{"formula": "SrKI3", "sg": "Cmcm", "case": "at 8 GPa", "xc": "LDA (VWN)", "calculated band gap [eV]": 3.16}